{"compound": "LaCuTe", "space_group": "P4/nmm", "method": "PBEsol+D3(BJ)", "mean density of states in a window of roughly ±0.2 eV centred on EF [states/eV per atom]": 0.177}
{"compound": "BaPd2Au4", "space_group": "I4/mmm", "method": "HSE12", "mean density of states in a window of roughly ±0.2 eV centred on EF [states/eV per atom]": 0.205}